Formula; Space group; Case; Method; Remark; Result; measured
B3NPAs; Cm; neutral N-on-As antisite, 24-atom cell, from the pure elements; MACE-MPA-0 (machine-learned potential); doubtful: it relaxed to a cell whose proportions differ from the given one's by over 8%; formation energy -0.65 eV; -
monoclinic Cd3O2S; #9; selenium substituting for sulfur (SeS), 1 out of 6; HSE; -; "theoretical largest gap near EF 1.068 eV; theoretical energy gap between occupied and unoccupied states 1.068 eV"; -
MgO8Cl2; P21/c; N substituting for O (site 4 of 4), 1 in 32; GGA-PBEsol; -; substitution energy 4.56 eV; -
rhombohedral Ni3Rh2; #166; (0001)-oriented surface, 10.3 Å thick layer; r²SCAN; -; theoretical band gap 0.00 eV; -
monoclinic CdHgS3Zn; #4; (100)-oriented surface, 6.0 Å thick layer; Stillinger-Weber (force field); -; surface energy 0.82 J m⁻²; -
tetragonal AlI4Na; #82; -; HSE; -; theoretical band gap 4.81 eV; -
Ir2Rh3; P21/m; (010) surface, 3.8 Å film; r²SCAN; -; "average nearest-neighbor distance ⟨dNN⟩ 2.549 angstrom; film thickness t from the outermost nuclear positions 1.895 angstrom; minimum distance between any two atoms 2.514 angstrom"; -
tetragonal HfPd4Pt2Sc; #115; -; MS0; doubtful: it includes the strain energy of another functional's geometry; mixing enthalpy with respect to P4/mmm ScHfPt6 and P4/mmm ScHfPd6 -7.023 meV/atom; -
rhombohedral InPY2; #166; -; r2SCAN+SOC; -; formation energy per atom -1.20 eV atom⁻¹; -
ZrSiP2; P1; As substituting for P (next to 1 Si), 1 in 14; HSE; -; density of states within about 0.4 eV of the Fermi energy 0.051 states/eV per atom; -
hexagonal C3Mo5N4Ta2; #187; -; DFT-LDA; -; density of states within about 0.4 eV of the Fermi energy 0.423 states/eV per atom; -
orthorhombic AlGeMn4; #26; -; GGA-PBEsol; -; "density of states within about 0.4 eV of the Fermi energy 0.922 states/eV per atom; spin polarization near the Fermi level 15.84 %; maximum spin magnetic moment on a single atom 1.968 Bohr magnetons"; -
orthorhombic Cu2Zn3; #43; (010)-oriented surface, 9.2 Å thick layer; GGA-PBEsol; -; density of states within about 0.2 eV of the Fermi energy 0.321 states/eV per atom; -
tetragonal MoNi2Pt; #119; -; GGA-PBEsol; without LO-TO splitting; maximum zone-center phonon frequency (no LO-TO splitting) 251 cm⁻¹; -
orthorhombic Cu2GeHgTe4; #31; -; r²SCAN; -; "crystal density 6.592 g/cm³; average nearest-neighbor distance ⟨dNN⟩ 2.605 angstrom; cell length a 8.717 angstrom; lattice parameter b 7.401 angstrom; length of lattice vector c 7.112 angstrom; average nearest-neighbor distance around Te (CN = 4) 2.657 angstrom"; Cu2GeHgTe4 (tetragonal, I-42m): density = 6.743 g/cm³ (calculated from X-ray cell)
rhombohedral Cd5Te7Zn2; #160; neutral tellurium antisite on the cadmium site (TeCd) (site 1 of 5), 42-atom cell, chemical potentials of the pure elements; r²SCAN; -; formation energy 2.56 eV; -